Calculated properties

compound & system & method & remark & log10 of the first-order rate constant for reaction of the adsorbed species, in s⁻¹, at 250 °C \\
\hline
clean copper (111) surface & reaction [C5H4N]* + HfI4 → I* + [C5H4N]HfI3* at a full inhibitor layer of pyridine (bound by pyridine → C5H4N* + ½ H2; 4.7 per nm²), at a gas pressure of 10 Pa, in a 1.48 nm² simulation cell & transition-state theory on optB88-vdW//r2SCAN+rVV10 & not checked against measurements; a higher saddle may lie on the way; from a constrained structure, not a true saddle; with estimated vibrations & -14.7 \\